Compound & Symmetry & Case & Method & Remark & Result & experiment \\
\hline
Ti$_4$ZnN$_2$ & No. 166 & partner: Cu(111) & r2SCAN+rVV10 & - & interfacial adhesion work W$_{adh}$ with Cu(111) at the r²SCAN+rVV10 level 4.17 J/m² & - \\
InSb(110)/Si(100) heterointerface, lattice match 2 & - & - & r2SCAN+rVV10 with HSE06 band edges & - & valence band offset ΔE$_v$ (positive if lower in Si) 0.175 eV; conduction band offset ΔE$_c$ (positive if lower in Si) -0.852 eV & the interface of Si with InSb: valence band offset = 0 eV (in size, (110) face, amorphous Si on InSb(110), photoemission), conduction band offset = 0.94 eV (in size, (110) face, amorphous Si overlayer, photoemission) \\
NaBr(100) on top of CaIn$_2$P$_2$(10-10) & - & - & r2SCAN+rVV10 & - & separation work 0.284 J/m²; shortest interatomic distance across the interface 2.91 Å; interface dipole (ID) -1.01 eV & - \\
film of CuAl(11-2) on CaO$_2$(001) & - & - & r2SCAN+rVV10 with HSE06 band edges & this method failed a lab check: a barrier's change between two metals on one substrate & electron Schottky barrier 2.24 eV; hole Schottky barrier 2.87 eV & - \\
film of Sb$_2$Te(0001) on La$_2$Zr$_2$O$_7$(110) & - & - & r2SCAN+rVV10 with HSE06 band edges & this method failed a lab check: a barrier's change between two metals on one substrate & electron Schottky barrier 3.19 eV; hole Schottky barrier 2.35 eV & - \\
InP(100) contacted by Ni$_2$Si & - & - & r2SCAN with HSE06 band edges & this method failed a lab check: a barrier's change between two contacts on one III–V crystal; this method failed a lab check: a barrier's change between two nitrides or other such compounds on Si or Ge & electron Schottky barrier 0.441 eV; hole Schottky barrier 0.895 eV & - \\
HfS$_3$/InSe bilayer & - & - & r2SCAN+rVV10 with HSE06 band edges & - & conduction band offset ΔE$_c$ (positive if lower in InSe) -0.538 eV & - \\
HfRu on amorphous HfO2 & - & - & r2SCAN with HSE06 band edges & a learned potential made the glass; doubtful & hole Schottky barrier 4.14 eV & - \\
Y$_3$CrC$_3$ & No. 63 & - & PBEsol & - & density 5.36 g/cc; decomposition energy (negative if stable) 4 meV/atom; density of states at the Fermi energy 0.42 per eV per atom & - \\
WSeS/WSSe bilayer & - & - & r2SCAN+rVV10 & - & interlayer binding energy 17.8 meV/Å²; interlayer separation 3.51 Å; interfacial dipole shift 0.0502 eV & - \\
Cu$_3$Sn(100) on top of TiO$_2$(101) [I4$_1$/amd] & - & - & r2SCAN+rVV10 & - & shortest interatomic distance across the interface 2.03 Å; interface dipole (ID) -0.399 eV & - \\
GaSe on HgI2 & - & - & HSE06 with r2SCAN's spin-orbit shift & - & calculated band gap of HgI$_2$ 2.56 eV; calculated band gap of GaSe 2.98 eV & - \\
K$_2$HgO$_2$(001) on top of Ge(100) & - & - & r2SCAN+rVV10 & - & shortest interatomic distance across the interface 1.83 Å; interface dipole (ID) -2.48 eV & - \\
Fm-3m Ca(100) on Im-3 IrP3(100) & - & - & r2SCAN+rVV10 & this method failed a lab check: work of separation & separation work 2.87 J/m² & - \\
NiPS$_3$(001) on top of WSe$_2$(0001) & - & - & r2SCAN+rVV10 & - & separation work 0.329 J/m²; shortest interatomic distance across the interface 3.69 Å; interface dipole (ID) -0.0948 eV & - \\
Pnna GeAsSe(001) on Fm-3m PbSe(100) & - & - & r2SCAN+rVV10 with HSE06 band edges & - & valence band offset ΔE$_v$ (positive if lower in PbSe) -1.32 eV; conduction band offset ΔE$_c$ (positive if lower in PbSe) 0.649 eV & - \\